formula & symmetry & case & theory & remark & result \\
\hline
WMo2Al & Fm-3m & - & TPSS & - & electronic density of states near the Fermi level (within about 0.4 eV) 0.848 states/eV per atom \\
Fe3Al2B2 & Cmmm & (100) surface, 7.2 Å film & r²SCAN & - & electronic density of states near the Fermi level (within about 0.2 eV) 0.403 states/eV per atom; spin polarization near the Fermi level -7.53 %; largest local magnetic moment (spin contribution) 3.028 μB \\
NiPrZn & P$\bar{6}$2m & - & rev-vdW-DF2+U+SOC & - & electronic density of states near the Fermi level (within about 0.4 eV) 0.687 states/eV per atom; largest local magnetic moment (spin contribution) 1.870 μB; maximum absolute site-resolved orbital moment m$_{orb}$ 0.492 μB \\
B$_2$CrGaO$_6$ & R$\bar{3}$ & - & LAK & - & calculated maximum gap around the Fermi energy 3.436 eV; calculated energy gap between occupied and unoccupied states 3.436 eV \\
O$_7$P$_2$V & P1 & S replacing O (S$_\text{O}$) (site 2 of 4), 1/28 substitution & r²SCAN & - & total spin magnetic moment of the cell 4 μB; largest local magnetic moment (spin contribution) 0.792 μB \\
F$_4$H$_4$O$_2$RbV & C2/c & neutral H vacancy (Vac$_\text{H}$) (site 1 of 2), supercell of 24 atoms & M06-2X & doubtful & calculated maximum gap around the Fermi energy 7.102 eV \\
B$_2$CoO$_6$Tl & R$\bar{3}$ & Ni replacing Co (Ni$_\text{Co}$), 1/4 substitution & r2SCAN+rVV10 & doubtful: the cells may be in different spin or electronic states, so their differences needn't come from the stated change & calculated maximum gap around the Fermi energy 1.046 eV; calculated energy gap between occupied and unoccupied states 0.000 eV \\
chalcopyrite BeGeN$_2$ & - & (110) face, 8.9 Å thick film & r2SCAN+SOC & - & ionization potential (IP) 6.20 eV \\
CuHfPd$_2$ & P4/mmm & (110) face, 7.1 Å thick film & r2SCAN+rVV10+SOC & - & electronic density of states near the Fermi level (within about 0.2 eV) 0.351 states/eV per atom \\
BaPdSn & P2$_1$3 & - & HISS & - & electronic density of states near the Fermi level (within about 0.4 eV) 0.254 states/eV per atom \\
Br$_2$Pb$_3$S$_2$ & - & (001) thin film, thickness t ≈ 8 Å (ordered-cell indices), I substitution at the outermost Br sites & optB86b-vdW & - & conduction band minimum below the vacuum level 3.78 eV \\
Ti2NbGe & P21/m & - & PET-MAD-S 1.6 (machine-learned potential) & - & E$_f$ -0.39 eV per atom \\
Mg$_6$O$_8$VZn & P4/mmm & neutral O vacancy (Vac$_\text{O}$) (next to 5 Mg and 1 V), supercell of 32 atoms & r²SCAN & - & total spin magnetic moment of the cell 6 μB; largest local magnetic moment (spin contribution) 2.361 μB \\
Ag$_2$HgS$_2$Se$_2$Sn & Fmm2 & As replacing S (As$_\text{S}$), x_As = 25% & r2SCAN+rVV10 & doubtful & total spin magnetic moment of the cell 0.000 μB; largest local magnetic moment (spin contribution) 0.000 μB \\
BeSTe$_2$Zn$_2$ & P6$_3$mc & (10$\bar{1}$0) face, 10.4 Å thick film & GGA-PBEsol & - & surface energy 0.26 J/m² \\
As$_2$La$_2$O$_2$PdZn & P$\bar{4}$m2 & Se replacing As (Se$_\text{As}$), 1/8 substitution & optB88-vdW & doubtful: it includes the strain energy of another functional's geometry & substitutional energy -1.01 eV \\
Ge$_6$Se$_8$Sn & - & neutral Sn on the Se site (Sn$_\text{Se}$) (next to 2 Ge and 1 Sn) in a sheet, supercell of 30 atoms & GAM & - & ionization potential (IP) 4.71 eV \\
Hf$_3$V$_2$W$_4$ & Immm & - & r²SCAN & - & V/N 17.1 Å³/atom \\
GaLa$_2$Pt & P2$_1$/m & - & r2SCAN+SOC & - & electronic density of states near the Fermi level (within about 0.2 eV) 0.801 states/eV per atom \\
CaCl$_4$Mn & - & Cr replacing Mn (Cr$_\text{Mn}$) in a sheet, 1/6 substitution & r2SCAN+rVV10 & - & total spin magnetic moment of the cell 29 μB; largest local magnetic moment (spin contribution) 4.590 μB \\
ordered Mo$_2$As$_{2.5}$P$_{0.5}$ & Cm & - & DFT-LDA & - & electronic density of states near the Fermi level (within about 0.4 eV) 0.287 states/eV per atom \\
RhY$_6$Zn$_5$ & Cmmm & - & r²SCAN & - & E$_f$ -0.50 eV per atom \\
Au$_2$NbV$_3$ & Amm2 & - & GGA-PBEsol & - & incompressibility 199 GPa \\
CrGaPd$_{14}$ & P4/mmm & neutral Pd vacancy (V$_\text{Pd}$) (site 3 of 5), supercell of 32 atoms & v2-sregTM & doubtful & total spin magnetic moment of the cell 5.948 μB \\
ordered Sn$_{0.3}$Ge$_{0.7}$ & Imm2 & neutral Sn vacancy (V$_\text{Sn}$) (site 3 of 3), supercell of 30 atoms & r2SCAN+SOC & - & electronic density of states near the Fermi level (within about 0.4 eV) 0.241 states/eV per atom \\
In2AlAs3 & C2221 & (110) surface, 5.6 Å film & rMS-RPBEl & doubtful: the cells may differ in a second way, such as a distortion that only some of them made, so their differences needn't come from the stated change & calculated lowest direct band-gap energy E$_{dir}$ 0.877 eV \\
Fe$_8$Ga & I4/mmm & (110) face, 17.9 Å thick film & r2SCAN+rVV10 & - & calculated band-gap energy 0.00 eV \\
AlZr$_4$ & I4/m & (110) face, 14.9 Å thick film & vdW-DF3-opt1 & - & electronic density of states near the Fermi level (within about 0.2 eV) 1.413 states/eV per atom \\
Ni$_3$Sr$_2$ & P$\bar{3}$m1 & - & SG4 & - & electronic density of states near the Fermi level (within about 0.2 eV) 0.899 states/eV per atom \\
Ba$_2$Ca$_7$ & P$\bar{3}$1m & - & HSE & doubtful: it includes the strain energy of another functional's geometry & E$_f$ 0.03 eV per atom \\
CuNiIrS4 & Imma & Co substituting for Ni, 1 in 4 & GGA-PBEsol & - & substitutional energy -0.28 eV \\
Al$_5$Ni & P4/mmm & - & r2SCAN+rVV10 & - & calculated band-gap energy 0.00 eV \\